First-principles data

Task: estimate the LDA result for monoclinic C₂₂H₁₈N₄O₆S₂ [P2₁/c, no. 14] (+0.5% uniaxial strain along [100]).
Answer: harmonic mean of the directional hole effective masses 5.234 m0

Q: What does r2SCAN give for hexagonal Sc₆Bi₂P [P6̄2m, no. 189]?
A: The calculated band-gap energy is 0.00 eV.

Q: What does rev-vdW-DF2 give for SnReS4 [P2/m] (on the lattice of SnReSe4)?
A: The mean density of states in a window of roughly ±0.2 eV centred on E_F is 0.595 states/eV per atom, the spin polarisation near the Fermi level is 37.42 % and the largest local spin magnetic moment μ_spin is 0.828 Bohr magnetons.

Task: estimate the r2SCAN+D3(BJ) result for P2TeSe8 [C2/m] (on the lattice of P2TeS8).
Answer: calculated minimum vertical band gap 0.517 eV

Task: estimate the rVV10 result for monoclinic GeFBr [P2₁/m, no. 11] (on the lattice of SnFBr).
Answer: ⟨d_NN⟩ 2.209 angstrom and mean Ge-site bond distance (CN = 3) 2.252 angstrom

Task: estimate the r2SCAN result for triclinic MgCdHg₂Se₄ [P1̄, no. 2] (+1.2% biaxial strain in the (010) plane).
Answer: longest Hg bond length in the first coordination shell 2.499 angstrom and out-of-plane strain normal to (010) -0.896 %

Q: What does MACE-MPA-0+D3(BJ) (machine-learned potential) give for Sn4TeS7 [P3m1] (+3% biaxial strain in the (0001) plane) (remark: without LO-TO splitting)?
A: The maximum zone-center phonon frequency (no LO-TO splitting) is 287 cm^-1.

Q: What does LDA give for C4H9NO4Se [Pc] (at 3 GPa)?
A: The harmonic mean of the directional hole effective masses is 1.536 m0.

Q: What does PBEsol give for triclinic CuFeBr₂I₂ [P1, no. 1]?
A: The average volume per atom is 31.3 Å^3/atom.

Q: What does RPA@r2SCAN give for β-SiC?
A: The ΔH_f is -0.35 eV atom⁻¹.
In the lab, it shows a formation enthalpy of -65.3 kJ/mol (cubic, beta, 298.15 K).

Task: estimate the HSE06 result for Mg2LaAu2Ga2 [R-3m].
Answer: mean density of states in a window of roughly ±0.2 eV centred on E_F 0.532 states/eV per atom

Q: What does PBEsol give for monoclinic SnHg₂Cd₃Se₆ [C2, no. 5]?
A: The average volume per atom is 23.0 Å^3/atom.